Computed values

Crystal  Symmetry  Case  Theory  Remark  Voronoi atomic spin population ρ [electrons]
antiferrodistortive strontium titanate  -  Ti-site Ag, charge -1, spin 1, about C1 symmetry, nucleus: Ti with 6 O at 1.88 to 2.04 Å, 3.94 Å from the atom with the most spin  DD-PBE0 on HSE06 geometries  some of the distortion may be the host's own  0.020
germanium (Ge)  -  interstitial Cr, at the measured lattice, charge +1, spin 5/2, about Td symmetry, nucleus: Ge with 4 Ge at 2.45 Å, 4.71 Å from the atom with the most spin, mean of 12 alike  PBEsol on HSE06 geometries  -  0.009
α-alumina  R-3c, No. 167  Al-site Os, charge +1, spin 1, about C1 symmetry, nucleus: Os with 6 O at 1.94 to 2.02 Å, part of the defect and with the most spin  r2SCAN on HSE06 geometries  not fully relaxed  1.440
baddeleyite-type hafnium oxide  -  Hf-site Ba complexed with O-site N, charge +2, spin 1/2, on the O site with 3 Hf at a mean 2.08 Å, about C1 symmetry, nucleus: Hf with 7 O at 2.06 to 2.23 Å and 1 N at 2.67 Å, 2.67 Å from the atom with the most spin  r2SCAN on HSE06 geometries  -  0.015